DFT results

When rhombohedral FeCu2Al4 [R-3m, No. 166] is calculated with rMS-RPBEl, the N(E) within ~0.2 eV of EF is 0.330 states/eV per atom.

We ran OFR2 on neutral nitrogen in an interstitial position (N_i) in orthorhombic Sc2Pd5Al [Pbam, No. 55] (32-atom cell, from the pure elements) (remark: doubtful: it includes the strain energy of another functional's geometry) and found that its formation energy is -0.20 eV.

We ran MACE-MPA-0 (machine-learned potential) on Mg3Au2Ag2 [R-3m] and found that its stiffness matrix element C44 is 17.49 GPa, its isotropic Poisson ratio (VRH) is 0.382, its longitudinal wave velocity of the polycrystalline aggregate is 3.176 km s⁻¹, its transverse sound velocity vt of the polycrystalline aggregate is 1.388 km s⁻¹ and its ΘD (elastic) is 177.2 K.

We ran r2SCAN+rVV10 on a neutral aluminum-on-gallium antisite (Al_Ga) (site 4 of 4) in monoclinic ordered In0.125Ga0.5Al0.375N [Cm, No. 8] (32-atom cell) and found that its theoretical largest energy gap near the Fermi level is 2.410 eV and its theoretical occupied-unoccupied gap is 2.410 eV.

When tungsten at the niobium position (W_Nb) (site 2 of 2) in niobium trisulphide-I [P-1, No. 2] (1 in 8) is calculated with r2SCAN+D3(BJ), the substitution energy is 2.51 eV.

When CaNbO4 [P-1] is calculated with GGA-PBEsol (remark: doubtful), the hole effective mass (harmonic mean over directions) is 3.429 m₀.

We ran DFT-LDA on iodine at the selenium position (I_Se) (site 2 of 3) in triclinic Pb7S4Se3 [P1, No. 1] (1 in 6) (remark: doubtful: it includes the strain energy of another functional's geometry) and found that its substitution energy is 0.57 eV.

When monoclinic Hf2WTiTe8 [C2/m, No. 12] is calculated with rev-vdW-DF2, the atomic volume is 27.4 Å^3/atom.

We ran HSE on arsenic at the copper position (As_Cu) in cubic PtCu3 [Pm-3m, No. 221] (1 in 24) and found that its substitution energy is -0.65 eV.

When tetragonal ordered Hf0.5Zr0.5Ir2Zn [I-4m2, No. 119] is calculated with TM, the N(E) within ~0.4 eV of EF is 0.327 states/eV per atom.

We ran r²SCAN on a (110) slab of tetragonal FePt2Au [P4/mmm, No. 123] (5.9 Å film) and found that its magnetization M is 1.04 μ_B/atom.

When the (001) surface of TaPd2 [I4/mmm] (16.7 Å film) is calculated with HSEsol (remark: doubtful: it includes the strain energy of another functional's geometry), the surface energy γ is 2.46 J m⁻².

We ran GGA-PBEsol on antimony at the arsenic position (Sb_As) in tetragonal LiRaAgAs2 [I-4m2, No. 119] (1 in 10) and found that its substitution energy is 0.16 eV.

When a film, in (100) orientation, of Mn2AlSi (about 8 Å thick (on the ordered crystal's own axes), with Zn for the outermost Al) is calculated with GGA-PBEsol, the average distance from each atom to its closest neighbor is 2.486 angstrom, the thickness t measured between outermost atomic centres is 6.046 angstrom and the first-neighbor distance from a substitutional site to the film's host atoms is 2.607 angstrom.

When the (001) surface of Ni4ZnO5 [Immm] (21.9 Å film) is calculated with PBEsol+DMFT (remark: not the ground state), the largest lasting magnetic moment of any d shell in the paramagnetic regime is 1.907 μ_B and the max. instantaneous d moment is 1.933 μ_B.

We ran GGA-PBEsol on the (10-10) surface of KLi2AsBr6 [R-3] (7.7 Å film) and found that its electron affinity χ is 5.05 eV.

When the (001) surface of RhPt2Pd8 [C2/m] (11.8 Å film) is calculated with r²SCAN, the surface energy γ is 2.01 J m⁻².

We ran LAK on tungsten at the potassium position (W_K) in cubic potassium tantalum oxide [Pm-3m, No. 221] (1 in 8) (remark: doubtful: the moment doesn't fit the electron count, so bands are partly filled on this k-mesh) and found that its total spin magnetic moment of the cell is 3.785 μ_B and its maximum local spin moment is 3.001 μ_B.

When aluminum at the mercury position (Al_Hg) (site 2 of 2) in trigonal Cd4Hg2Se5Te [P3m1, No. 156] (1 in 6) is calculated with BLYP+D3, the theoretical occupied-unoccupied gap is 0.000 eV.

When a (010) slab of monoclinic KRuO3 [P2_1/c, No. 14] (8.2 Å film) is calculated with N12-SX (remark: doubtful: the cells may be in different spin or electronic states, so their differences needn't come from the stated change), the maximum local spin moment is 0.610 μ_B.

When hexagonal Hf5TiTe6 [P-62m, No. 189] is calculated with HSE, the N(E) within ~0.4 eV of EF is 0.168 states/eV per atom and the mixing enthalpy with respect to P-6m2 TiTe and P-6m2 HfTe is 5.488 meV/atom.

When a (100) slab of tetragonal Ni2CuIn [I-4m2, No. 119] (5.6 Å film) is calculated with HSE, the N(E) within ~0.2 eV of EF is 0.443 states/eV per atom.

We ran GGA-PBEsol on triclinic ordered Rb0.5K0.5AgCl3 [P-1, No. 2] and found that its atomic volume is 28.8 Å^3/atom.

We ran HSE on the (110) surface of ScSeS [P-1] (11.5 Å film) and found that its surface energy γ is 0.57 J m⁻².

We ran rVV10 on a free-standing 2D crystal of monoclinic Sb3AsS6 [P2_1/m, No. 11] (2 layers) and found that its E_vac − E_VBM is 5.37 eV.

When the (010) surface of Sr3Al2Ge2 [Immm] (4.8 Å film) is calculated with r²SCAN, the WF is 2.61 eV.

When lutetium at the silver position (Lu_Ag) in chalcopyrite silver aluminium telluride (1 in 10) is calculated with PBEsol+D3 (remark: doubtful: the moment doesn't fit the electron count, so bands are partly filled on this k-mesh), the total spin magnetic moment of the cell is 1.573 μ_B and the maximum local spin moment is 0.504 μ_B.

When a neutral vacant tellurium site (Va_Te) in trigonal Pd2AuTe6 [P-31m, No. 162] (27-atom cell, from the pure elements) is calculated with GGA-PBEsol, the formation energy is 1.35 eV.

We ran r²SCAN on a (110) slab of tetragonal MgSc2Ir [P4/mmm, No. 123] (4.4 Å film) and found that its WF is 3.44 eV.

When rhombohedral FrLuS2 [R-3m, No. 166] is calculated with HSE, the stiffness matrix element C44 is 24.94 GPa, the isotropic Poisson ratio (VRH) is 0.242, the longitudinal wave velocity of the polycrystalline aggregate is 3.523 km s⁻¹, the transverse sound velocity vt of the polycrystalline aggregate is 2.056 km s⁻¹ and the ΘD (elastic) is 221.6 K.

We ran r²SCAN on a neutral silver-on-gallium antisite (Ag_Ga) in monoclinic AgGaSe2O8 [C2/m, No. 12] (48-atom cell) and found that its mean outward NN displacement Δr around the defect is 0.215 angstrom and its maximum atomic displacement in the host lattice is 0.287 angstrom.

When copper at the arsenic position (Cu_As) (8-fold site) in monoclinic niobium diarsenide [C2/m, No. 12] (1 in 24) is calculated with MACE-MPA-0 (machine-learned potential), the substitution energy is 2.43 eV.